crystal  functional  mobility of electrons in the photodiode [cm²/(V s)]  mobility of holes in the photodiode [cm²/(V s)]
orthorhombic InAgS2  AMSET (on r²SCAN's bands)  388.5  16.2